formula, symmetry, system, theory, result
LiBi, P4/mmm, -, PET-OMAD-S (machine-learned potential), atomic volume 23.1 A^3/atom
Ga3NPAs, P3m1, -, r2SCAN meta-GGA, DOS near E_F (about ±0.4 eV) 0.069 states/eV per atom
L12 Al3Sc, -, "Ti substituting for Sc (Ti_Sc), 6.25% Ti doping", r2SCAN meta-GGA, unit-cell edge length a 4.078 Å; mean dopant-site bond length (CN = 12) 2.847 Å; atomic volume change ΔΩ/Ω_0 -0.615 %
zirconium titanium silicide (ZrTiSi4), F222, -, DFT (PBE), atomic volume 15.5 A^3/atom